Crystal & Symmetry & System & Method & Calculated electronic band gap [eV] \\
\hline
barium titanium rhodium phosphide (BaTiRhP2) & I-4m2 & - & r2SCAN & 0.00 \\
potassium sodium scandium fluoride (K2NaScF6) & I4/m & (100) surface plane, 11.9 Å thick film & optPBE-vdW & 4.68 \\
ZnCd3S2Te2(11-20) slab & P3m1 & 6.4 Å thick film & N12-SX & 2.66 \\
Fe2Pt3Al & Cmmm & (010) surface, 11.7 Å film & r2SCAN & 0.00 \\